Cs3NpSn2Te6 (C2/m) by r²SCAN+rVV10 → N(EF) 0.41 per eV per atom
tetragonal YScNb2Ge2 (P4mm, #99) by r2SCAN → N(EF) 0.36 per eV per atom
monoclinic Ti4V2C3As3 (C2/c, #15) by r2SCAN → N(EF) 0.51 per eV per atom
hexagonal BaRh6Si4 (P-6m2, #187) by r2SCAN → N(EF) 0.32 per eV per atom
V2Ru3 (I4/mmm) by r2SCAN → N(EF) 0.74 per eV per atom
monoclinic Sr4Mg3Ag2 (C2/m, #12) by r2SCAN → N(EF) 0.71 per eV per atom
LaRh4Ge6 (I-42m) by r2SCAN → N(EF) 0.31 per eV per atom
monoclinic NbVNi4 (C2/m, #12) by r2SCAN → N(EF) 0.68 per eV per atom
Sr4Se3 (R-3m) by r²SCAN+rVV10 → N(EF) 0.20 per eV per atom
tetragonal CaPt5As (P4/mmm, #123) by r2SCAN → N(EF) 0.32 per eV per atom
Ca2Zn (I4/mcm) by r2SCAN → N(EF) 0.78 per eV per atom
cubic PdSnGe (F-43m, #216) by r2SCAN → N(EF) 0.34 per eV per atom
monoclinic ScTaPt4 (C2/m, #12) by r2SCAN → N(EF) 0.54 per eV per atom
monoclinic Pd3CuTe (P21/m, #11) by r2SCAN → N(EF) 0.44 per eV per atom
Fe2Ni8Pd (C2/m) by r2SCAN → N(EF) 0.83 per eV per atom
tetragonal LaAuGa3 (I4mm, #107) by r2SCAN → N(EF) 0.26 per eV per atom
BaCr2P2 (I4/mmm) by r2SCAN → N(EF) 0.52 per eV per atom
tetragonal TiNi6Ga (P4/mmm, #123) by r2SCAN → N(EF) 0.59 per eV per atom
Gd2Co7-type Th2Fe7 by r2SCAN → N(EF) 0.76 per eV per atom
Sc8Si3Te4S (R-3m) by r2SCAN → N(EF) 0.33 per eV per atom
monoclinic Ir2CuZn (C2/m, #12) by r2SCAN → N(EF) 0.86 per eV per atom
Sc2CrZrS6 (R3) by r2SCAN → N(EF) 0.30 per eV per atom
hexagonal Ni6PtSb (P-6m2, #187) by r2SCAN → N(EF) 1.36 per eV per atom
MgAu3In5 (C2/c) by r2SCAN → N(EF) 0.33 per eV per atom
rhombohedral Sc4Co3Pt (R-3m, #166) by r2SCAN → N(EF) 0.35 per eV per atom
orthorhombic Mn3RhP2 (Pmc21, #26) by r2SCAN → N(EF) 0.47 per eV per atom
tetragonal Ti4Al5 (I4/mmm, #139) by r2SCAN → N(EF) 0.73 per eV per atom
orthorhombic AgSnTeSe4 (Imma, #74) by r²SCAN+rVV10 → N(EF) 0.37 per eV per atom
hexagonal Ca2PdAl3 (P63/mmc, #194) by r2SCAN → N(EF) 0.36 per eV per atom
Ba6Pd2S (P21/c) by r2SCAN → N(EF) 0.71 per eV per atom
tetragonal Mg4In2Bi (I-42d, #122) by r2SCAN → N(EF) 0.44 per eV per atom
CuMg14FeO16 (Pmmm) by r²SCAN+U → N(EF) 0.10 per eV per atom